Task: estimate the transition-state theory on r2SCAN+rVV10 (no better than guessing on published processes) result for the initial uptake of HfCl4 after the inhibitor (dimethylamino)trimethylsilane (100 Pa; a full layer wherever it stays) on Si0.5Ge0.5(100)-(2×1), with one H on each dimer atom versus amorphous SiO2 with 4.1 OH per nm² (precursor pressure at the surface 10 Pa) (remark: this method missed its lab check on sticking probabilities; first steps on ideal surfaces, not a film's selectivity; one patch of a glass that a learned potential made; the limits are for a further step that takes 1 s or no time; the slab has a lower form; this approach missed its lab check on selectivity; uptake on SiO2 may be too high).
Answer: lower-bound Δlog₁₀(uptake rate) at 150 °C (H-terminated SiGe minus SiO2) -1.9, lower-bound Δlog₁₀(uptake rate) at 250 °C (H-terminated SiGe minus SiO2) -1.1, upper limit of log10(uptake rate on H-terminated SiGe / uptake rate on SiO2) at 150 °C 0.7 and upper limit of log10(uptake rate on H-terminated SiGe / uptake rate on SiO2) at 250 °C 0.7